Simulation summary

the aqueous cleavage of the Si-O bond of Si(CH3)2-O in the ring Si(CH3)2O(SiH2O)2 (a cluster model of a low-k organosilicate) by F⁻ (with 3 extra explicit water molecules and 1 M etchant, via an associative route) was studied in r²SCAN-D4/SMD//B3LYP-D4 (remark: this method missed its lab check), where its Gibbs free energy barrier at 25 °C (largest rise from the reactants or any preceding minimum) equals 62.9 kJ/mol and its log10 of the per-bond transition state theory rate in s⁻¹ at 25 °C in 1 M etchant equals 1.8.

Within ωB97M-V/C-PCM//B3LYP-D4, the reaction of HF(aq) with the silicon nitride model cage Si4(NH)6 that breaks the Si–N bond of SiH-NH at one corner (remaining corners terminated with H) (with 3 extra explicit water molecules and 1 M etchant, via an associative route) (remark: this method missed its lab check; ωB97M-V's Si-N barriers are far below those from measured etch rates) is found to have a Gibbs free energy barrier at 25 °C (largest rise from the reactants or any preceding minimum) of 29.0 kJ/mol and a log10 of the per-bond transition state theory rate in s⁻¹ at 25 °C in 1 M etchant of 7.7.

the F⁻-induced scission of the Hf–O bond of HfF3-OSi(OH)3 (a model cluster for Hf silicate) in water (3 additional explicit water molecules, 1 M etchant, pathway in which the metal first binds the incoming group) was studied in LC-ωPBE-D3(BJ)/SMD//B3LYP-D4 (remark: this method missed its lab check; rough, as its top isn't a saddle; the metal has fewer neighbors than in many solids, so may react far more easily than its film; the metal may hold too few waters; ωB97M-V's barriers on metals are below measured ones; forms with a further bridge, which can be much lower, were left out), where its Gibbs free energy barrier at 25 °C (largest rise from the reactants or any preceding minimum) equals 58.2 kJ/mol and its log10 of the per-bond transition state theory rate in s⁻¹ at 25 °C in 1 M etchant equals 2.6.

Within PBE0-D3(BJ)/SMD//B3LYP-D4, the aqueous cleavage of the Si-Cl bond of Si(OSiH3)2(OH)-Cl (a cluster model of SiO2 with leftover Cl) by F⁻ (3 further explicit waters, etchant at 1 mol/L, associative path) (remark: this method missed its lab check) is found to have a Gibbs free energy barrier at 25 °C (largest rise from the reactants or any preceding minimum) of 33.8 kJ/mol and a log10 of the per-bond transition state theory rate in s⁻¹ at 25 °C in 1 M etchant of 6.9.